Calculated properties

With DLPNO-CCSD(T)/CBS//B3LYP-D4 plus ωB97M-V/SMD solvation with no outer waters, we obtain for the reaction of [Ti(PO4)(OH)3(H2O)]²⁻ with H3PO4 in water to give [Ti(HPO4)2(OH)2(H2O)]²⁻ and H2O (ligand, in any protonation state: phosphate) (remark: not checked against measurements, and ωB97M-V/SMD's mean absolute error on binding constants is 9.3 log units) a log K at 25 °C of 13.6.
With ωB97M-V/C-PCM//B3LYP-D4 with no outer waters, we obtain for the aqueous 1:1 reaction between [WO3(C6H4O2)(H2O)]²⁻ and neutral C6H6O2 yielding [WO2(C6H4O2)2]²⁻ with loss of 2 H2O (ligand, in any protonation state: catecholate) (remark: not checked against measurements, and ωB97M-V/SMD's mean absolute error on binding constants is 9.3 log units) a log K at 25 °C of 11.2.
Calculations on the aqueous equilibrium [ReO3(OH)(H2O)] + C6H8O7 ⇌ [ReO2(C6H6O7)(OH)(H2O)] + H2O (ligand, in any protonation state: citrate) with PBE0-D3(BJ)/SMD//B3LYP-D4 with 12 explicit outer waters (remark: not checked against measurements, and ωB97M-V/SMD's mean absolute error on binding constants is 2.5 log units; a species may have a lower form) yield a log K at 25 °C of -0.2.
With r²SCAN-D4/SMD//B3LYP-D4 with 12 explicit outer waters, we obtain for the reaction of [Hf(C2O4)(OH)4]²⁻ with C2H2O4 in water to give [Hf(C2O4)2(OH)2(H2O)]²⁻ and H2O (ligand, in any protonation state: oxalate) (remark: not checked against measurements, and ωB97M-V/SMD's mean absolute error on binding constants is 2.5 log units) a log K at 25 °C of 16.6.
With DLPNO-CCSD(T)/CBS//B3LYP-D4 plus ωB97M-V/SMD solvation with no outer waters, we obtain for [WO4]2- + C6H5NO2 = [WO3(C6H4NO2)(OH)]2- (aqueous) (ligand, in any protonation state: picolinate) (remark: not checked against measurements, and ωB97M-V/SMD's mean absolute error on binding constants is 9.3 log units) a log K at 25 °C of 2.0.
Calculations on the aqueous equilibrium [Sb(C2H4NO2)(OH)2(H2O)] + C2H5NO2 ⇌ [Sb(C2H4NO2)2(OH)(H2O)] + H2O (ligand, in any protonation state: glycinate) with ωB97M-V/SMD//B3LYP-D4 with no outer waters (remark: not checked against measurements, and ωB97M-V/SMD's mean absolute error on binding constants is 9.3 log units) yield a log K at 25 °C of -1.1 and a standard Gibbs free energy of reaction at 25 °C of 6.5 kJ mol⁻¹.
With PBE0-D3(BJ)/SMD//B3LYP-D4 with 12 explicit outer waters, we obtain for [TiO(H2O)5]²⁺ + C10H16N2O8 = [Ti(C10H14N2O8)(H2O)2]²⁺ + 4 H2O (aqueous) (ligand, in any protonation state: ethylenediaminetetraacetate) (remark: not checked against measurements, and ωB97M-V/SMD's mean absolute error on binding constants is 2.5 log units; a species often fell apart among outer waters) a log K at 25 °C of 6.1.
Calculations on the reaction [Ti(OH)4(H2O)2] + C6H15NO3 ⇌ [Ti(C6H13NO3)(OH)2] + 4 H2O in aqueous solution (ligand, in any protonation state: triethanolamine) with r²SCAN-D4/SMD//B3LYP-D4 with no outer waters (remark: not checked against measurements, and ωB97M-V/SMD's mean absolute error on binding constants is 9.3 log units) yield a log K at 25 °C of 14.0.